Simulation summary

* low-density a-InGaZnO$_{4}$ (ρ = 4.75 g/cm³), Ga atom (bonded to 4 O; 3.74 Å from the defect) at interstitial H (charge -1; as a hydroxyl; nearest metals Zn at 2.4 Å, In at 2.7 Å, In at 2.8 Å, Zn at 2.9 Å and In at 2.9 Å): LAK on r2SCAN geometries (remark: such values missed their lab check; a learned potential made the glass; metals trap two of the electrons, and in HSE06 such forms are almost never as stable as charge +1; includes a lasting rearrangement of the glass) nuclear quadrupole coupling constant C_Q of ⁷¹Ga 8.7 MHz
* H interstitial near the amorphous Hf$_{0.5}$Zr$_{0.5}$O$_{2}$/amorphous SiO$_{2}$ interface, 1.3 Å into the amorphous SiO2 from interface 1, bonded to 1 O at charge +1, bonded to 1 Si at charge -1: DFT-HSE06 (remark: one site in one model; the H stays a proton, with its electrons on the stack's own atoms) net spin magnetic moment in charge state 0 1 μ_B, distance from the H atom to its nearest bonded neighbor, O, in the 0 charge state 0.977 Å, net atomic charge on the H atom from IAO population analysis, charge state 0 0.34 e, highest Hirshfeld atomic spin density, on Si, q = 0 0.52 μ_B
* InGaZnO4 (R3m) with Si on 11.1% of the Zn sites (1.4×10²¹ cm⁻³), crystal with Ga and Zn in separate layers, periodic array of neutral dopants, at the undoped r2SCAN lattice, no spin-orbit coupling: DFT-r2SCAN (remark: the same calculation in HSE06 missed its lab check) computed change in E$_{g}$ with doping (host-like valence edge to host-like conduction edge) 0.022 eV
* gaseous RhMe(CO)4, name: tetracarbonyl(methyl)rhodium: r2SCAN-D4//ωB97X-D3(BJ) (remark: not checked against measurements) VIE 8.85 eV, adiabatic ionisation potential (AIP) 8.02 eV
* low-cristobalite SiO$_{2}$(101) (single-silanol coverage: 4.9 nm⁻²), band of the O-H stretch of weakly hydrogen-bonded OH bonded to Si (the higher in wavenumber of 2 such; 4 modes per cell) at the reacting site after the step O-H* + MoOCl4 → O-MoOCl3* + HCl, 1.6 nm² cell: DFT-PBEsol (remark: the product may have lower forms) mean bond distance of the stretching bonds 0.977 Å
* aqueous-phase [Ni(C$_{2}$H$_{6}$O$_{7}$P$_{2}$)(H$_{2}$O)$_{4}$], octahedral, triplet, ligand bound by 2 phosphoryl O, protonated at alcohol O and phosphoryl O ×2; ligand, in any protonation state: 1-hydroxyethane-1,1-diphosphonate: B3LYP-D4/C-PCM with no outer waters harmonic frequency of the highest-energy normal mode 3827 cm^-1
* amorphous phase of In-Ga-Zn-O with 4:1:1 cation stoichiometry, O atom (neighbours Zn at 1.94 Å (which has 5 O), In at 2.10 Å (6 O), In at 2.19 Å (6 O), In at 2.27 Å (6 O)), defect-free, quenched sample 4, 1 eV broadening, energy scale calibrated to ZnO's measured peak: LAK with a full core hole on r2SCAN geometries (remark: not checked against measurements; a learned potential made the glass) X-ray absorption cross-section σ at O K-edge peak 1 of 2 0.81 Mb, O K-edge XANES peak height (absolute cross section, 2nd of 2 peaks) 0.95 Mb
* 0.25 ML O(fcc)/Ir(111)-(2×2), C atom (in CO; bonded to O, and to O and Ir of the surface) of reacted dicobalt hexacarbonyl tert-butylacetylene (split into C10H10Co2O4 (on Ir), CO (on Ir and O) and CO2 (with O from the slab, with no bond to the surface)), coverage 0.98 per nm²: r2SCAN ΔSCF on r2SCAN+rVV10 geometries (remark: not checked against measurements; other products may be lower) core-level C 1s binding-energy shift (relative to C bonded to O and Co in gaseous CCTBA, after adding the adsorbate-free surface's work function) -1.46 eV, initial-state part of the C 1s shift (relative to C bonded to O and Co in gaseous CCTBA, after adding the adsorbate-free surface's work function) 0.84 eV, final-state (screening) part of the C 1s shift (relative to C bonded to O and Co in gaseous CCTBA, after adding the adsorbate-free surface's work function) -2.30 eV
* the gas-phase dissociative ionization e⁻ + W(CO)4(PH3) → W(CO)3(PH3)⁺ + CO + 2 e⁻: r2SCAN-D4//ωB97X-D3(BJ) (remark: not checked against measurements) 0 K thermochemical threshold energy 9.81 eV
* gaseous IrF3Cl⁻, triplet, anion of: chlorotrifluoroiridium: ωB97X-D3(BJ) maximum F–Ir–F valence angle 178 deg
* subsurface interstitial C under the Co/Si-terminated CoSi(100) surface, 1.3 C atoms/nm², most stable site up to 2.15 Å deep: rev-vdW-DF2 ν$_{min}$(C) (lowest of 3 modes, fixed host) 284 cm^-1, wavenumber ν̃ of the second highest of three localised carbon vibrations in a static lattice 550 cm^-1, highest of the three vibrational frequencies of C (host atoms fixed) 663 cm^-1
* gas-phase reaction Se(iPr)2 → SeH(iPr) + propene: CCSD(T)//PBE0-D3(BJ) (remark: not checked against measurements) enthalpy of activation, ΔH‡, at T = 298 K for one step 242.2 kJ/mol